amorphous-phase Ga2O3, Ga atom (bonded to 4 O; 2.36 Å from the defect) at interstitial H (charge -1; as a hydroxyl; nearest metals Ga at 2.4 Å, Ga at 2.5 Å, Ga at 2.5 Å, Ga at 2.6 Å and Ga at 2.9 Å) / DFT (r2SCAN) (remark: not checked against measurements; a learned potential made the glass; metals trap two of the electrons, and in HSE06 such forms are almost never as stable as charge +1; without the cell's charged background, about 0.2 eV higher per unit of positive charge; with the core hole its sign may differ) / ΔEB(Ga 1s, initial state) with respect to the pristine-film Ga average 0.42 eV / initial-state Ga 1s core-level shift (CLS) from the same atom's binding energy in the pristine structure 0.21 eV
Ru (P63/mmc), close-packed steps (A and B in turn) on the (0001) surface, unreconstructed, one layer high, from the vicinal (0 1 -1 12) surface with terraces 14.0 Å wide, mean of two alternating steps / LDA on rescaled PBEsol geometries (remark: such dipoles came out smaller than the few measured ones) / step dipole per period along the edge (positive values lower the work function) 0.191 D
CO on (010)-oriented NiSi with a mixed Ni/Si terminating layer (crystal axes chosen so that b < a < c) / detailed balance with unit sticking on rev-vdW-DF2 (remark: this method missed its lab check on binding energies) / log10 of the desorption rate constant in s⁻¹ at 200 °C 3.1 / log10 of the desorption rate constant in s⁻¹ at 300 °C 5.3 / log10 of the desorption rate constant in s⁻¹ at 400 °C 6.7
w-Al0.75Sc0.25N with 12.5% Zr and 4.17% compensating vacancies on the cation sublattice, stress-free, one quasi-random Al28Sc12Zr6N48 cell, single domain / hybrid DFT (HSE06) (remark: the same calculation in r2SCAN+rVV10 missed its lab check) / piezoelectric strain constant d33 26.9 pm/V / piezoelectric strain constant d31 -8.9 pm/V / piezoelectric strain constant d15 -1.5 pm/V / d33,f (clamped film, along c) 15.48 pm/V
HfF4(100) surface, reaction Hf(HCOO)4* → Hf vacancy + Hf(HCOO)4(g) at a top Hf atom (originally bonded to 6 F), 1.52 nm² cell / HSE06-D3(BJ)//r2SCAN+rVV10 (remark: not checked against measurements; a state may be metastable) / energy required for desorption of the etch product 4.28 eV
F on O's site in amorphous InGaZnO4 (cooled at 270 K/ps), at an O site originally bonded to Ga at 1.82 Å, In at 2.13 Å, In at 2.18 Å, Fermi level at the conduction band minimum, against ½F2 and ½O2 / HSE06 (relaxed in HSE06) (remark: a learned potential made the glass; not checked against measurements; one site in one model) / formation energy of the defect in the +1 charge state -1.16 eV / formation energy of the defect in the -1 charge state -0.19 eV
alpha-Si3N4 (P31c, no. 159), Li_Si defect, on the 6c site with 4 N neighbours at a mean 1.74 Å / r2SCAN with HSE06 band edges + a polaron self-interaction correction (remark: an unsure finite-size correction; a charge may not be stable; such peaks were too low in GaN) / luminescence band maximum for radiative capture of an electron by the defect with charge -2 2.27 eV
Cl substituting for one Al atom at a depth of 2.5 Å in Al/Sc-terminated Al3Sc(111) / RPBE on rescaled rev-vdW-DF2 geometries (remark: the same calculation in rev-vdW-DF2 missed its lab check on pure metals) / incorporation energy of Cl in place of Al (Cl supplied by gaseous HCl minus ½ H2, displaced atom going to crystalline Al) 1.77 eV / E_seg (vs. equivalent site 4.9 Å deep, negative when this site is preferred) -0.32 eV
gaseous TiF3(py), name: trifluoro(pyridine)titanium / ωB97M-V//ωB97X-D3(BJ) (remark: not checked against measurements; a ground state's spin is unsure) / EA (adiabatic) 1.01 eV
the aqueous cleavage of the Si-C bond of Si(OH)3-C2H5 (a cluster model of a low-k film, as made or after a plasma) by F⁻, 3 further explicit waters, etchant at 1 mol/L, associative path / LC-ωPBE-D3(BJ)/SMD//B3LYP-D4 (remark: this method missed its lab check) / ΔG(separated reactants → reactant complex) at 25 °C 24.2 kJ/mol / free energy of the Si–F bond-forming transition state TS1 relative to the isolated reactants at 25 °C 64.8 kJ/mol / free energy of the adduct intermediate relative to the isolated reactants at 25 °C 62.0 kJ/mol / ΔG of TS2 vs. separated reactants (Si–C cleavage + H transfer, 25 °C) 184.8 kJ/mol / ΔG(separated reactants → product complex) at 25 °C -55.4 kJ/mol
gas-phase reaction Al(CH3CH(CH3)O)(CH3)2 + SiH(OSiH3)3 → Al(Si(OSiH3)3)(CH3CH(CH3)O)(CH3) + CH4, second reactant: a molecular model of a hydride; surface modeled: silica / ωB97M-V//ωB97X-D3(BJ) (remark: not checked against measurements; another of the model's groups binds in the highest saddle, which may lie too low) / H(TS) − H(separated reactants) at 298 K on the singlet (S = 0) surface 135.5 kJ/mol
indium gallium oxide (amorphous, 1 In per 1 Ga), Ga atom (bonded to 4 O; 3.38 Å from the defect) at interstitial H (charge +1; as a hydroxyl; nearest metals In at 2.7 Å, In at 2.7 Å, Ga at 2.8 Å, In at 2.8 Å and In at 2.9 Å) / DFT (r2SCAN) (remark: such values missed their lab check; a learned potential made the glass; includes a lasting rearrangement of the glass) / ⁷¹Ga C_Q 26.3 MHz / asymmetry parameter of the nuclear quadrupole interaction 0.18
F-43m GaAs with [Mg_Ga] = 1.4×10²¹ cm⁻³ (6.25% of Ga sites), periodic array of neutral dopants, at the undoped r2SCAN lattice, no spin-orbit coupling / TASK on r2SCAN geometries (remark: the same calculation in HSE06 missed its lab check) / computed host band gap change from the same number of free holes alone (jellium countercharge, no dopant atoms) 0.013 eV / blue shift of the absorption edge of the undoped host at the same hole concentration in jellium 0.648 eV / m*_opt (undoped host + jellium, same hole concentration) 0.429 m_e / unscreened plasma energy of the undoped host at the same hole concentration with a jellium background 2.10 eV
CH3CHCH2 on the (211) surface of rhodium / optB88-vdW//rev-vdW-DF2 (remark: the same calculation in rev-vdW-DF2 missed its lab check) / chemisorption or physisorption energy (negative if bound) -1.64 eV / E_f (vs. CH4(g), H2(g)) 1.16 eV
the gas-phase dissociation Sn(allyl)Me3 → SnMe3 + allyl / r2SCAN-D4//ωB97X-D3(BJ) (remark: not checked against measurements) / dissociation energy at 0 K 2.01 eV
low-density a-SiO2, one H2 molecule / transition-state theory on rev-vdW-DF2 on r2SCAN+rVV10 geometries (remark: not checked against measurements; the glass is a bond-switching model; may be far too high, as there is hardly a barrier; uncertain by an order of magnitude or more; a real film may be far more permeable; in some cells the top is approximate, as no saddle converged, or one of the path's saddles is unconfirmed, so the barrier may be too low) / common logarithm of the infinite-dilution permeability in mol m⁻¹ s⁻¹ Pa⁻¹ at T = 25 °C (median of 5 supercells) -12.5 / common logarithm of the infinite-dilution permeability in mol m⁻¹ s⁻¹ Pa⁻¹ at T = 200 °C (median of 5 supercells) -12.3 / common logarithm of the infinite-dilution permeability in mol m⁻¹ s⁻¹ Pa⁻¹ at T = 400 °C (median of 5 supercells) -12.1 / common logarithm of the infinite-dilution permeability in mol m⁻¹ s⁻¹ Pa⁻¹ at T = 900 °C (median of 5 supercells) -11.9
uncovered (110) face of molybdenum, C atom (in CH3In; bonded to 3 H and In) of reacted InMe3 (split into CH3In (on Mo) and 2 × CH3 (on Mo)), coverage 0.89 per nm² / PBEsol ΔSCF on r2SCAN+rVV10 geometries (remark: not checked against measurements; other products may be lower; a charge-transfer final state, so the main line may lie higher) / work-function-corrected C 1s BE shift (adsorbate-free surface Φ added) relative to C coordinated to 3 H and one In in trimethylindium (TMI) vapor -1.07 eV
amorphous HfO2 with 6.7 OH per nm², reaction O-H* + SiMe2(nBu)(NMe2) → O-SiMe2(nBu)* + HNMe2 (SiMe2(nBu)(NMe2) = butyl(dimethylamino)dimethylsilane), 1.19 nm² cell, gas at 10 Pa / transition-state theory on rev-vdW-DF2//r2SCAN+rVV10 (remark: this method missed its lab check on sticking probabilities; crowded by its periodic images; one patch of a glass that a learned potential made) / log10(net TOF / s⁻¹) at 150 °C, without competing reactions -3.9 / log10(net TOF / s⁻¹) at 250 °C, without competing reactions -4.0 / log10(net TOF / s⁻¹) at 350 °C, without competing reactions -4.1 / log10(net TOF / s⁻¹) at 450 °C, without competing reactions -4.1
free-standing SnO2(101) thin film (rutile, P42/mnm, 6 cation layers), with 1 × (O replaced by 2 Cl) on each face per 27 Å² cell / r2SCAN+rVV10 (remark: not checked against measurements) / mean nearest-neighbor cation–anion distance in cation layer 1 from the surface (two-face average) 2.142 Å / mean nearest-neighbor cation–anion distance in cation layer 2 from the surface (two-face average) 2.064 Å / mean nearest-neighbor cation–anion distance in cation layer 3 from the surface (two-face average) 2.061 Å
technetium–osmium neutral-atom pair in isolation, lowest electronic state found, relative to the separate atoms / scalar-relativistic LDA (remark: not checked against measurements; lacks spin-orbit coupling, which matters here) / interaction energy ΔE_int at 1.1 Å 132.6 eV / interaction energy ΔE_int at 1.2 Å 76.63 eV / interaction energy ΔE_int at 1.3 Å 42.27 eV / interaction energy ΔE_int at 1.4 Å 21.27 eV / interaction energy ΔE_int at 1.5 Å 8.588 eV / interaction energy ΔE_int at 1.6 Å 1.112 eV
2H-MoSe2, F_i defect, with the pure elements as reservoirs / r2SCAN+rVV10 with HSE06 band edges (remark: a lower state may be missing; not checked against measurements) / E_form (EF at midgap) -1.30 eV / q minimizing the formation energy E_f(q) at EF = Eg/2 above the VBM -1 e
p-OSG (SiCOH) with 2 CH3 per 3 Si (cell composition Si27C18O45H54), one Cl2 molecule, at one cell's bottleneck, centred 2.44 Å from the nearest atom of the undisturbed glass, closest contact Cl to H 2.81 Å / transition-state theory on r2SCAN+rVV10 (remark: not checked against measurements; the glass is a bond-switching model; for the intact gas, which may also react with the glass; uncertain by an order of magnitude or more; a real film may be far more permeable) / common logarithm of that cell's permeation coefficient in mol/(m s Pa) for a dilute gas at 200 °C -12.6 / common logarithm of that cell's permeation coefficient in mol/(m s Pa) for a dilute gas at 400 °C -13.1
clean (111) facet of Pt, reaction Hf(NMe2)4 → Hf(NMe2)3* + NMe2* (Hf(NMe2)4 = tetrakis(dimethylamido)hafnium) at a full inhibitor layer of 3-hexyne (bound by hexyne → C6H9* + ½ H2; 3.0 per nm²), 1.67 nm² cell / r2SCAN+rVV10 (remark: not checked against measurements; from a constrained structure, not a true saddle) / apparent activation energy relative to the separated reactants 3.72 eV / barrier height measured from the adsorbed state 4.51 eV / ΔETS = ETS(with inhibitor) − ETS(without inhibitor), best site on each surface 7.11 eV
gallium zinc oxide (amorphous, 1 Ga per 5 Zn), Zn atom (neighbours O at 1.96, 1.97, 1.98 and 2.05 Å; H at 1.84 Å; nearest metal Zn at 2.89 Å; 1.84 Å from the defect) at interstitial H (charge 0; as H on metal; nearest metals Zn at 1.8 Å, Zn at 1.8 Å, Zn at 2.7 Å, Zn at 2.9 Å and Zn at 2.9 Å) / DFT (r2SCAN) (remark: a learned potential made the glass; this form is never the stable one in HSE06) / atomic s spin population ρs in the PAW sphere -0.009 electrons / spin-up minus spin-down p occupancy of the atom's PAW sphere -0.003 electrons / atomic d spin population ρd within the PAW radius 0.063 electrons
the gas-phase dissociative ionization e⁻ + TiEtCl → TiCl⁺ + C2H5 + 2 e⁻ / r2SCAN-D4//ωB97X-D3(BJ) (remark: not checked against measurements) / thermodynamic energy threshold E_thr at 0 K 9.60 eV
technetium–cadmium neutral-atom pair in isolation, lowest electronic state found, spin-unrestricted / scalar-relativistic ωB97M-V (remark: unlike r2SCAN's) / N↑ − N↓ at 0.8 Å separation 1 / N↑ − N↓ at 1.3 Å separation 1 / N↑ − N↓ at 1.6 Å separation 1
surface reaction Al(C2H5)3Cl_ads → Al(C2H5)2Cl_ads + C2H5_ads at the Al-terminated (001) surface of θ-CuAl2 / RPBE//rev-vdW-DF2 / reaction barrier measured from the adsorbed reactant 0.38 eV
gas-phase reaction between SiCl(CH3)3 and SiH2 yielding the insertion product CH3SiH2SiCl(CH3)CH3 / ωB97X-D3(BJ) / ΔSr(T = 298 K, P = 1 bar) -138.6 J/(mol K) / ΔZPE of reaction 15.8 kJ/mol
w-AlN, Sb_Al defect / hybrid DFT (HSE06) (remark: a further charge may be stable) / highest stable charge state 2 e / lowest stable charge state q -2 e
otherwise hydrogen-covered silicon (110) face, band of the Si-H stretch of SiH bonded to Ge and two Si (one mode per cell) at the reacting site after the step SiH2Cl* → SiH* + HCl(g) (at two bonded surface atoms (Ge-SiH2Cl and Ge-H)), 1.3 nm² cell / rev-vdW-DF2 (remark: the product may have lower forms) / ω_harm 2064 1/cm
SrOs2P2 (I4/mmm, no. 139), r2SCAN structure / DFT (r2SCAN) / areal ballistic conductance for transport normal to the (001) plane 0.296 ×10¹⁵ S/m² / areal ballistic conductance for transport normal to the (100) plane 0.400 ×10¹⁵ S/m² / areal ballistic conductance for transport normal to the (110) plane 0.383 ×10¹⁵ S/m² / areal ballistic conductance for transport normal to the (101) plane 0.394 ×10¹⁵ S/m² / areal ballistic conductance for transport normal to the (111) plane 0.378 ×10¹⁵ S/m²
cubic In2O3, (V_O + V_In) complex, charge -1, on the In site with 6 O at 2.13 to 2.23 Å, atom: In with 5 O at 2.10 to 2.14 Å, 2.4 Å from the defect / r2SCAN ΔSCF (remark: such values missed their lab check, which had only other elements) / In 3d BE shift referenced to the same crystallographic site in the pristine host 0.36 eV / In 3d core-level binding energy shift relative to the average over In sites in the perfect crystal 0.32 eV / initial-state In 3d binding-energy shift with respect to the corresponding site in the pristine crystal 0.42 eV / final-state contribution to the In 3d core-level shift relative to the same site in the perfect crystal -0.06 eV